- alpha-Al$_2$O$_3$ [R-3c], substitutional Na impurity at the Al site, q = -2, point group C3: PBEsol at r²SCAN's lattice mean distance from Na to 3 O neighbours (for the defect's Na) 2.024 Å